First-principles data

| formula | symmetry | method | per-axis rms displacement of Ag atoms from equilibrium at 298 K [Å] | per-axis rms displacement of V atoms from equilibrium at 298 K [Å] | per-axis rms displacement of Se atoms from equilibrium at 298 K [Å] | per-axis rms displacement of S atoms from equilibrium at 298 K [Å] |
|---|---|---|---|---|---|---|
| Ag$_3$S$_2$Se$_2$V | Cmm2, No. 35 | r²SCAN+rVV10 | 0.196 | 0.121 | 0.160 | 0.155 |